Computed values

Crystal  Method  Remark  Sheet carrier density ns [10¹²/cm²]  Mean value of the barrier height [eV]  Smallest buckling of any nitride plane [angstrom]  Depth of the electron gas [angstrom]  Energy difference between subbands [eV]
TiC on nitride planes Al·Al·Al·Al·Al·Al·Al·Al·Al·Al·Al on GaN at +0.5% strain, In in channel plane 4  Ours   (PBE)  planes in order from the GaN  13.6  2.17  0.57  7.96  0.949
GaN channel strained by +0% with In in its plane 3, covered by nine aluminum nitride planes and then TiN  Ours   (LDA)  planes in order from the GaN  19.7  2.02  0.55  5.48  0.964